DFT (r2SCAN) predicts that Ti3Ni2Si3 in Cmcm has an ε2^inter(0.5 eV) of 42, an ε2^inter(0.75 eV) of 46, an ε2^inter(1 eV) of 31, an ε2^inter(1.25 eV) of 27, an ε2^inter(1.5 eV) of 22 and an ε2^inter(2 eV) of 19.

DFT (r2SCAN) gives tetragonal lanthanum zinc germanide LaZn₄Ge₃ in P4/mmm an ε2^inter(0.5 eV) of 26, an ε2^inter(0.75 eV) of 31, an ε2^inter(1 eV) of 65, an ε2^inter(1.25 eV) of 49, an ε2^inter(1.5 eV) of 32 and an ε2^inter(2 eV) of 22.

DFT (r2SCAN) gives cubic manganese palladium boride Mn₂Pd₆B in Fm3̄m an ε2^inter(0.5 eV) of 31, an ε2^inter(0.75 eV) of 20, an ε2^inter(1 eV) of 23, an ε2^inter(1.25 eV) of 23, an ε2^inter(1.5 eV) of 31 and an ε2^inter(2 eV) of 27.

DFT (r2SCAN) gives tetragonal La-Pd-Cu-Ag compound La₂Pd₅Cu₂Ag in P4/mbm an ε2^inter(0.5 eV) of 66, an ε2^inter(0.75 eV) of 47, an ε2^inter(1 eV) of 27, an ε2^inter(1.25 eV) of 22, an ε2^inter(1.5 eV) of 19 and an ε2^inter(2 eV) of 27.

DFT (r2SCAN) predicts that orthorhombic La-Zn-Al compound La₃Zn₉Al₂ in Immm has an ε2^inter(0.5 eV) of 79, an ε2^inter(0.75 eV) of 57, an ε2^inter(1 eV) of 41, an ε2^inter(1.25 eV) of 35, an ε2^inter(1.5 eV) of 33 and an ε2^inter(2 eV) of 29.

DFT (r2SCAN) predicts that orthorhombic Y-Ga-Al compound Y₂Ga₃Al₂ in Cmcm has an ε2^inter(0.5 eV) of 67, an ε2^inter(0.75 eV) of 40, an ε2^inter(1 eV) of 32, an ε2^inter(1.25 eV) of 26, an ε2^inter(1.5 eV) of 27 and an ε2^inter(2 eV) of 31.

DFT (r2SCAN) predicts that tetragonal scandium ruthenium gallium silicide Sc₂Ru₅GaSi₂ in P4/mbm has an ε2^inter(3 eV) of 19 and an ε2^inter(5 eV) of 9.6.

DFT (r2SCAN) predicts that YFe3Co2 in P6/mmm has an ε2^inter(0.5 eV) of 63, an ε2^inter(0.75 eV) of 50, an ε2^inter(1 eV) of 34, an ε2^inter(1.25 eV) of 27, an ε2^inter(1.5 eV) of 23 and an ε2^inter(2 eV) of 21.

DFT (r2SCAN) predicts that monoclinic Zr-Au-Ga compound Zr₂AuGa₃ in Cm has an ε2^inter(0.5 eV) of 49, an ε2^inter(0.75 eV) of 44, an ε2^inter(1 eV) of 34, an ε2^inter(1.25 eV) of 25, an ε2^inter(1.5 eV) of 22 and an ε2^inter(2 eV) of 20.

DFT (r2SCAN) predicts that tetragonal Zr-W-Mo compound ZrW₄Mo₅ in P4/mmm has an ε2^inter(0.5 eV) of 125, an ε2^inter(0.75 eV) of 57, an ε2^inter(1 eV) of 41, an ε2^inter(1.25 eV) of 42, an ε2^inter(1.5 eV) of 38 and an ε2^inter(2 eV) of 29.

DFT (r2SCAN) predicts that Ac2Au4ZnSi3 in P-4m2 has an ε2^inter(3 eV) of 12 and an ε2^inter(5 eV) of 7.3.

DFT (r2SCAN) predicts that orthorhombic Ca-Zn compound Ca₂Zn₃ in Immm has an ε2^inter(0.5 eV) of 44, an ε2^inter(0.75 eV) of 42, an ε2^inter(1 eV) of 39, an ε2^inter(1.25 eV) of 25, an ε2^inter(1.5 eV) of 19 and an ε2^inter(2 eV) of 11.

DFT (r2SCAN) predicts that monoclinic Au-Zn-Ga compound AuZnGa₂ in P2₁/m has an ε2^inter(3 eV) of 14 and an ε2^inter(5 eV) of 3.6.

DFT (r2SCAN) gives Pt2AuZn4 in Cmmm an ε2^inter(0.5 eV) of 52, an ε2^inter(0.75 eV) of 38, an ε2^inter(1 eV) of 31, an ε2^inter(1.25 eV) of 26, an ε2^inter(1.5 eV) of 18 and an ε2^inter(2 eV) of 13.

DFT (r2SCAN) gives tetragonal Zr-Ti-Co compound ZrTiCo in P4/nmm an ε2^inter(0.5 eV) of 28, an ε2^inter(0.75 eV) of 21, an ε2^inter(1 eV) of 19, an ε2^inter(1.25 eV) of 21, an ε2^inter(1.5 eV) of 24 and an ε2^inter(2 eV) of 26.

DFT (r2SCAN) predicts that Zr8ON2 in C2/m has an ε2^inter(3 eV) of 13 and an ε2^inter(5 eV) of 7.8.

DFT (r2SCAN) predicts that Au5Al2Sn2 in P-1 has an ε2^inter(0.5 eV) of 96, an ε2^inter(0.75 eV) of 70, an ε2^inter(1 eV) of 53, an ε2^inter(1.25 eV) of 42, an ε2^inter(1.5 eV) of 34 and an ε2^inter(2 eV) of 20.

DFT (r2SCAN) gives cubic Hf-Co-Zn compound HfCo₄Zn in F4̄3m an ε2^inter(0.5 eV) of 85, an ε2^inter(0.75 eV) of 81, an ε2^inter(1 eV) of 56, an ε2^inter(1.25 eV) of 37, an ε2^inter(1.5 eV) of 23 and an ε2^inter(2 eV) of 22.

r2SCAN+rVV10 gives triclinic C₂₀H₂₀F₆PS₁₂ in P1 an ε2^inter(0.5 eV) of 0.90, an ε2^inter(0.75 eV) of 1.1, an ε2^inter(1 eV) of 0.03, an ε2^inter(1.25 eV) of 1.7, an ε2^inter(1.5 eV) of 1.4 and an ε2^inter(2 eV) of 0.09.

DFT (r2SCAN) predicts that Zr5Si2As2 in Cmce has an ε2^inter(3 eV) of 13 and an ε2^inter(5 eV) of 11.

DFT (r2SCAN) gives Zr2RhGe2 in C2/m an ε2^inter(0.5 eV) of 44, an ε2^inter(0.75 eV) of 29, an ε2^inter(1 eV) of 25, an ε2^inter(1.25 eV) of 24, an ε2^inter(1.5 eV) of 22 and an ε2^inter(2 eV) of 23.

DFT (r2SCAN) predicts that tetragonal Sr-Pd-Sn compound SrPd₄Sn₂ in I4/mcm has an ε2^inter(3 eV) of 8.5 and an ε2^inter(5 eV) of 5.3.

DFT (r2SCAN) predicts that Ni5CuGa6 in Cmmm has an ε2^inter(0.5 eV) of 34, an ε2^inter(0.75 eV) of 11, an ε2^inter(1 eV) of 5.7, an ε2^inter(1.25 eV) of 4.0, an ε2^inter(1.5 eV) of 4.7 and an ε2^inter(2 eV) of 14.

DFT (r2SCAN) gives orthorhombic Pt-Ag-Au compound Pt₂Ag₃Au₃ in Immm an ε2^inter(0.5 eV) of 69, an ε2^inter(0.75 eV) of 33, an ε2^inter(1 eV) of 23, an ε2^inter(1.25 eV) of 20, an ε2^inter(1.5 eV) of 19 and an ε2^inter(2 eV) of 12.

DFT (r2SCAN) gives monoclinic Ta-Nb compound Ta₁₀Nb in C2/m an ε2^inter(3 eV) of 15 and an ε2^inter(5 eV) of 16.

DFT (r2SCAN) gives tetragonal barium platinum zinc germanide BaPtZnGe₂ in I4̄m2 an ε2^inter(3 eV) of 12 and an ε2^inter(5 eV) of 6.8.

DFT (r2SCAN) gives rhombohedral barium nickel arsenide BaNi₄As₂ in R3̄m an ε2^inter(0.5 eV) of 51, an ε2^inter(0.75 eV) of 34, an ε2^inter(1 eV) of 29, an ε2^inter(1.25 eV) of 22, an ε2^inter(1.5 eV) of 19 and an ε2^inter(2 eV) of 11.

DFT (r2SCAN) gives tetragonal Ga1 Ir1 Pd1 Sn1 Sr1 in P4/nmm an ε2^inter(0.5 eV) of 70, an ε2^inter(0.75 eV) of 46, an ε2^inter(1 eV) of 24, an ε2^inter(1.25 eV) of 22, an ε2^inter(1.5 eV) of 17 and an ε2^inter(2 eV) of 15.

DFT (r2SCAN) predicts that orthorhombic Pt-Zn compound Pt₂Zn in Pnma has an ε2^inter(3 eV) of 13 and an ε2^inter(5 eV) of 5.7.

DFT (r2SCAN) gives orthorhombic scandium platinum arsenide Sc₂PtAs in Amm2 an ε2^inter(0.5 eV) of 14, an ε2^inter(0.75 eV) of 19, an ε2^inter(1 eV) of 12, an ε2^inter(1.25 eV) of 12, an ε2^inter(1.5 eV) of 16 and an ε2^inter(2 eV) of 16.

DFT (r2SCAN) predicts that rhombohedral strontium platinum boride SrPt₁₂B₆ in R3̄m has an ε2^inter(0.5 eV) of 49, an ε2^inter(0.75 eV) of 47, an ε2^inter(1 eV) of 29, an ε2^inter(1.25 eV) of 29, an ε2^inter(1.5 eV) of 22 and an ε2^inter(2 eV) of 19.

DFT (r2SCAN) predicts that orthorhombic palladium gallium arsenide Pd₈GaAs₂ in Immm has an ε2^inter(0.5 eV) of 44, an ε2^inter(0.75 eV) of 41, an ε2^inter(1 eV) of 40, an ε2^inter(1.25 eV) of 35, an ε2^inter(1.5 eV) of 30 and an ε2^inter(2 eV) of 23.